{"formula": "rhombohedral Al6BP7", "sg": "R3m", "xc": "PET-OMat-S (machine-learned potential)", "bulk modulus B [GPa]": 87}
{"formula": "orthorhombic Mg3Y6Cu2Ni", "sg": "Cmmm", "xc": "WC", "N(E) within ~0.4 eV of EF [states/eV per atom]": 0.862}
{"formula": "tetragonal SiS2", "xc": "PBEsol", "minimum optical phonon frequency ω_min at the Γ point (imaginary modes negative) [cm⁻¹]": 114.8}
{"formula": "Ir5Co3", "sg": "P4/mmm", "xc": "r2SCAN+rVV10", "magnetic moment per atom [μB/atom]": 0.79}